Computed values

[PBE+U] Y2MnO4 (Cmce): cell length a = 5.652 angstrom, unit-cell parameter b = 11.96 angstrom, c lattice constant = 5.715 angstrom
[GGA-PBE] BaPbSn2F8, 2D slab, in-plane εxx = εyy = +3%: conduction band minimum below the vacuum level = 1.69 eV
[GGA-PBEsol] Ag (Fm-3m): DOS within ~0.2 eV of EF = 0.262 states/eV per atom, mean carrier speed at the Fermi energy = 14.18 10⁵ m/s
[PET-OMat-S (machine-learned potential)] cubic CsBiO3 (No. 221), uniaxial strain ε = -0.8% along [001]: volume per atom = 17.2 Å3/atom